DFT results

With PBEsol+DMFT, we obtain for a silver-on-nickel substitution in hexagonal Hf$_2$NiAsP in No. 194 (1 of 6 replaced) a largest screened d-shell local moment in the paramagnetic phase of 0.028 μB and a maximum equal-time d-shell moment of 0.968 μB.

Calculations on a neutral manganese vacancy defect in monoclinic MnGeCl$_4$ in No. 12 (36-atom host supercell) with PBEsol+DMFT yield a largest screened d-shell local moment in the paramagnetic phase of 4.858 μB and a maximum equal-time d-shell moment of 4.872 μB.

With PBEsol+DMFT, we obtain for the (110) surface plane of cubic intermetallic TiVRhGa in No. 216 (8.6 Å slab) a largest screened d-shell local moment in the paramagnetic phase of 2.797 μB and a maximum equal-time d-shell moment of 3.118 μB.

With PBEsol+DMFT, we obtain for D019 Fe$_3$Ga in No. 194 a largest screened d-shell local moment in the paramagnetic phase of 1.664 μB and a maximum equal-time d-shell moment of 2.286 μB.

With PBEsol+DMFT, we obtain for the (010) surface of Ca2MnBiO6 in C2/m (11.1 Å film) (remark: not the ground state) a largest screened d-shell local moment in the paramagnetic phase of 2.982 μB and a maximum equal-time d-shell moment of 3.175 μB.

Calculations on Fe2Ga in P21/m with PBEsol+DMFT yield a largest screened d-shell local moment in the paramagnetic phase of 1.888 μB and a maximum equal-time d-shell moment of 2.379 μB.

Calculations on a zinc-on-germanium substitution in L12 Fe$_3$Ge (doped with 25% zinc) with PBEsol+DMFT yield a largest screened d-shell local moment in the paramagnetic phase of 1.764 μB and a maximum equal-time d-shell moment of 2.311 μB.

With PBEsol+DMFT, we obtain for cubic nickel antimonide NiSb$_2$ in No. 205 a largest screened d-shell local moment in the paramagnetic phase of 0.021 μB, a maximum equal-time d-shell moment of 0.990 μB and a quasiparticle mass renormalisation of 1.082.

With PBEsol+DMFT, we obtain for orthorhombic intermetallic Mn$_{12}$W$_2$CrFe in No. 44 a largest screened d-shell local moment in the paramagnetic phase of 1.768 μB and a maximum equal-time d-shell moment of 2.555 μB.

With PBEsol+DMFT, we obtain for an antimony-on-iron substitution in orthorhombic iron boride FeB in No. 63 (1 of 12 replaced) a largest screened d-shell local moment in the paramagnetic phase of 1.043 μB and a maximum equal-time d-shell moment of 1.961 μB.

Calculations on a chromium-on-niobium substitution in monoclinic niobium arsenide NbAs$_2$ in No. 12 (doped with 16.7% chromium) with PBEsol+DMFT yield a largest screened d-shell local moment in the paramagnetic phase of 0.932 μB and a maximum equal-time d-shell moment of 2.265 μB.

Calculations on the (11-20) surface of RhCoPt2 in R-3m (4.0 Å film) with PBEsol+DMFT yield a largest screened d-shell local moment in the paramagnetic phase of 1.652 μB, a maximum equal-time d-shell moment of 1.943 μB and a quasiparticle mass renormalisation of 2.272.

Calculations on the (100) surface plane of tetragonal rubidium palladium hydride Rb$_2$PdH$_4$ in No. 139 (9.0 Å slab) with PBEsol+DMFT yield a largest screened d-shell local moment in the paramagnetic phase of 0.000 μB and a maximum equal-time d-shell moment of 0.661 μB.

Calculations on a (110) film of intermetallic ZrTiCu (thickness ~9 Å, Au replacing the outermost Cu atoms) with PBEsol+DMFT yield a largest screened d-shell local moment in the paramagnetic phase of 0.521 μB, a maximum equal-time d-shell moment of 1.740 μB and a quasiparticle mass renormalisation of 1.181.

Calculations on a neutral zinc vacancy defect in rhombohedral vanadium zinc nitride V$_2$ZnN in No. 166 (28-atom host supercell) with PBEsol+DMFT yield a largest screened d-shell local moment in the paramagnetic phase of 0.215 μB and a maximum equal-time d-shell moment of 1.877 μB.

Calculations on a sheet of monoclinic tantalum cobalt telluride TaCo$_2$Te$_3$ in No. 11 (thickness of 2 layers) with PBEsol+DMFT yield a largest screened d-shell local moment in the paramagnetic phase of 1.029 μB, a maximum equal-time d-shell moment of 1.646 μB and a quasiparticle mass renormalisation of 2.113.

With PBEsol+DMFT, we obtain for a ruthenium-on-iron substitution (site 1 of 3) in orthorhombic intermetallic Fe$_5$Ga$_3$ in No. 65 (doped with 5% ruthenium) a largest screened d-shell local moment in the paramagnetic phase of 2.009 μB and a maximum equal-time d-shell moment of 2.416 μB.

Calculations on a sheet of monoclinic vanadium tin selenide VSn$_2$Se$_6$ in No. 12 (thickness of 2 layers) with PBEsol+DMFT yield a largest screened d-shell local moment in the paramagnetic phase of 1.173 μB, a maximum equal-time d-shell moment of 2.030 μB and a quasiparticle mass renormalisation of 2.082.

Calculations on a zinc-on-manganese substitution in tetragonal intermetallic CrMnPd$_6$ in No. 123 (1 of 4 replaced) with PBEsol+DMFT yield a largest screened d-shell local moment in the paramagnetic phase of 4.219 μB and a maximum equal-time d-shell moment of 4.327 μB.

Calculations on orthorhombic Ti$_2$RuFe$_2$IrZnGa in No. 24 with PBEsol+DMFT yield a largest screened d-shell local moment in the paramagnetic phase of 0.929 μB, a maximum equal-time d-shell moment of 1.922 μB and a quasiparticle mass renormalisation of 1.650.

Calculations on Ru5CuAl6 in Immm with PBEsol+DMFT yield a largest screened d-shell local moment in the paramagnetic phase of 0.108 μB and a maximum equal-time d-shell moment of 1.368 μB.

With PBEsol+DMFT, we obtain for the (010) surface plane of monoclinic vanadium selenide V$_2$Se$_3$ in No. 8 (15.5 Å slab) a largest screened d-shell local moment in the paramagnetic phase of 1.050 μB, a maximum equal-time d-shell moment of 2.095 μB and a quasiparticle mass renormalisation of 1.898.

With PBEsol+DMFT, we obtain for monoclinic iron cobalt nickel boride FeCoNiB$_3$ in No. 6 a largest screened d-shell local moment in the paramagnetic phase of 0.513 μB and a maximum equal-time d-shell moment of 1.764 μB.

With PBEsol+DMFT, we obtain for defect chalcopyrite CoGa$_2$S$_4$ a largest screened d-shell local moment in the paramagnetic phase of 2.777 μB and a maximum equal-time d-shell moment of 2.828 μB.

With PBEsol+DMFT, we obtain for tetragonal intermetallic Fe$_5$Ir in No. 123 a largest screened d-shell local moment in the paramagnetic phase of 2.268 μB and a maximum equal-time d-shell moment of 2.606 μB.

With PBEsol+DMFT, we obtain for B11 TiAu in P4/nmm a largest screened d-shell local moment in the paramagnetic phase of 0.099 μB and a maximum equal-time d-shell moment of 1.657 μB.

With PBEsol+DMFT, we obtain for the neutral manganese self-interstitial in tetragonal scandium titanium manganese silicide Sc$_2$TiMnSi$_2$ in No. 115 (24-atom host supercell) a largest screened d-shell local moment in the paramagnetic phase of 0.812 μB and a maximum equal-time d-shell moment of 2.168 μB.

Calculations on a neutral manganese-on-scandium antisite in tetragonal intermetallic Sc$_2$MnPt$_9$ in No. 123 (24-atom host supercell) with PBEsol+DMFT yield a largest screened d-shell local moment in the paramagnetic phase of 4.038 μB and a maximum equal-time d-shell moment of 4.134 μB.

With PBEsol+DMFT, we obtain for tetragonal intermetallic MgPt$_4$Pd$_4$ in No. 139 a largest screened d-shell local moment in the paramagnetic phase of 0.053 μB, a maximum equal-time d-shell moment of 0.707 μB and a quasiparticle mass renormalisation of 1.039.

Calculations on a neutral nitrogen vacancy defect (site 2 of 3) in trigonal zirconium titanium nitride Zr$_5$TiN$_6$ in No. 164 (36-atom host supercell) with PBEsol+DMFT yield a largest screened d-shell local moment in the paramagnetic phase of 0.107 μB and a maximum equal-time d-shell moment of 1.440 μB.

With PBEsol+DMFT, we obtain for AuCo3N in Pm-3m a largest screened d-shell local moment in the paramagnetic phase of 0.914 μB, a maximum equal-time d-shell moment of 1.621 μB and a quasiparticle mass renormalisation of 2.990.

With PBEsol+DMFT, we obtain for orthorhombic manganese vanadium cobalt germanide MnV$_2$Co$_6$Ge$_3$ in No. 71 a largest screened d-shell local moment in the paramagnetic phase of 3.527 μB and a maximum equal-time d-shell moment of 3.680 μB.